r²SCAN+U run on Cu2CdO4 [I41/a], (211) surface (remark: may be polar) finished: surface formation energy = 1.35 J m⁻²